First-principles data

Q: What does PBEsol give for CoAlSi (P2₁/m, monoclinic) (6 GPa)?
A: The cell volume per atom is 12.9 Å3/atom.